[DFT (r2SCAN)] Pt in Fm-3m, scandium replacing platinum at the intrinsic stacking fault on the (111) plane: Q_Bader(Sc), site nearest the fault plane = 1.71 e, shortest interatomic distance from Sc at the site adjacent to the fault plane (closest site) = 2.779 Å, Bader charge of Sc far from the fault = 1.70 e, d_NN(Sc) far from the fault = 2.772 Å, relaxation volume Ω_rel in the bulk-like region distant from the fault = 2.0 Å^3
[r2SCAN+rVV10] one Sc atom on a free-standing 1H-WS2 monolayer with a top-bottom S vacancy pair at the closest possible separation, at the site where it adsorbs: Bader effective charge of Sc, positive for electron loss = 1.41 e, m_Hirshfeld(Sc) = 0.42 Bohr magnetons, total spin magnetic moment = 1 Bohr magnetons, nearest-neighbour Sc–W distance = 2.72 Å, nearest-neighbour Sc–S distance = 2.79 Å
[DFT (r2SCAN)] bixbyite Sc2O3, O monovacancy (V_O), net charge +2 e: average Bader charge of 3 Sc atoms 2.3 Å from the defect center = 2.02 e, net Bader charge of one scandium atom located 2.4 Å from the centre of the defect = 2.03 e, net Bader charge of one oxygen atom located 2.5 Å from the centre of the defect = -1.41 e, average Bader charge of 3 O atoms 2.6 Å from the defect center = -1.40 e, net Bader charge of one oxygen atom located 2.7 Å from the centre of the defect = -1.40 e, average Bader charge of 4 O atoms 3.2 Å from the defect center = -1.38 e
[r2SCAN (VASP)] GaAs in F-43m, Sc on Ga's site at the intrinsic stacking fault on (111), charge 0: Q_Bader(Sc), site nearest the fault plane = 1.6 e, minimum Sc–As separation for the site nearest the fault plane = 2.598 Å, off-center displacement of Sc at the site closest to the fault plane = 0.04 Å, Bader charge of Sc far from the fault = 1.6 e, minimum Sc–As distance far from the fault plane = 2.593 Å, off-center displacement of Sc far from the fault = 0.01 Å
[DFT (r2SCAN)] an extra Sc atom in amorphous InGaZnO4, charge +3, mean over cells' lowest sites (remark: a learned potential made the glass): Bader effective charge of Sc, positive for electron loss = 2.12 e, total spin magnetic moment = 0 Bohr magnetons
[r2SCAN+rVV10] Sc (single atom) / free-standing pristine 1L 1T-PtS2, at the site where it adsorbs: Bader effective charge of Sc, positive for electron loss = 1.74 e, m_Hirshfeld(Sc) = 0.03 Bohr magnetons, total spin magnetic moment = 1 Bohr magnetons, nearest-neighbour Sc–S distance = 2.41 Å, nearest-neighbour Sc–Pt distance = 2.63 Å